DD-PBE0 on HSE06 geometries predicts that substitutional rhodium on the titanium site (Rh_Ti) in antiferrodistortive SrTiO3 (charge 0, spin 1/2, about C1 symmetry, nucleus: Rh with 6 O at 1.93 to 2.01 Å, part of the defect and with the most spin) (remark: transition-metal guests' couplings missed their lab check; some of the distortion may be the host's own; the orbital term is left out, and may be large) has an isotropic ¹⁰³Rh hyperfine coupling a of 38.6 MHz and an anisotropic ¹⁰³Rh hyperfine constant b (A∥ = a + 2b) of 22.7 MHz.
DFT-HSE06 gives substitutional phosphorus on the silicon site neighboring a silicon vacancy defect (P_Si–Vac_Si) in low quartz (SiO2) (net spin 2 μB at charge +1 and 1 μB at charge 0) (remark: such values missed their lab check) a Franck–Condon shift d_FC in charge state +1, from the geometry of charge state 0 of 2.25 eV and a Franck–Condon shift d_FC in charge state 0, from the geometry of charge state +1 of 4.50 eV.
DD-r²SCAN gives substitutional molybdenum on the titanium site (Mo_Ti) in rutile (TiO2) (net spin 1 μB at charge +1 and 2 μB at charge 0) (remark: depends on the cell's size; such barriers missed their lab check, and real ones can be far lower) a Marcus barrier for electron capture in charge state +1 of 0.00 eV.
ωB97M-V//ωB97X-D3(BJ) predicts that the gas-phase dissociation SeMePh⁻ (in loosely held pieces) → SePh + CH3⁻ (remark: not checked against measurements; the ion is at best metastable) has an E_diss at 0 K of 2.20 eV.
G0W0@ωB97X-D3(BJ)//ωB97X-D3(BJ) gives gaseous IrCp(cod) (name: (1,5-cyclooctadiene)(cyclopentadienyl)iridium) (remark: not checked against measurements) an IE of occupied level 7, numbered from the top with degenerate levels merged of 10.0 eV, an IE of occupied level 8, numbered from the top with degenerate levels merged of 10.3 eV, an IE of occupied level 9, numbered from the top with degenerate levels merged of 11.0 eV, an IE of occupied level 10, numbered from the top with degenerate levels merged of 12.0 eV, an IE of occupied level 11, numbered from the top with degenerate levels merged of 12.3 eV and an IE of occupied level 12, numbered from the top with degenerate levels merged of 13.2 eV.
LAK on r²SCAN geometries gives a Zn atom (bonded to 4 O; 3.60 Å from the defect) at an O vacancy holding one H (charge +1; as H on metal; the missing O was bonded to 1 Ga and 2 Zn; nearest metals Ga at 1.8 Å, Zn at 1.9 Å, Zn at 2.4 Å, Zn at 3.3 Å and Zn at 3.6 Å) in gallium zinc oxide (amorphous, 1 Ga per 5 Zn) (remark: such values missed their lab check; a learned potential made the glass) a ⁶⁷Zn quadrupole coupling C_Q (eQV_zz/h) of 17.2 MHz.
r²SCAN+rVV10 predicts that WSe2 (N = 6) in the AbA–CaC–BcB–CaC–AbA–BcB stacking order (sites lettered from the bottom, anions in capitals) has an a (constrained to the monolayer lattice constant a_ML) of 3.303 Å, a Δφ (electrostatic potential in vacuum, above minus below) of -49.3 mV and an out-of-plane 2D polarisation (positive upwards) of -0.437 pC/m.
PW6B95-D3(BJ)//ωB97X-D3(BJ) gives the reactant complex of the gas-phase reaction HfCp2Cl2 + Si(NH2)4 → Hf(NH2)Cp2Cl + SiCl(NH2)3 (singlet; second reactant: a molecular model of an amino group; surface modeled: silicon nitride) (remark: not checked against measurements) a H − H(separated reactants) at 298 K of -35.7 kJ mol⁻¹.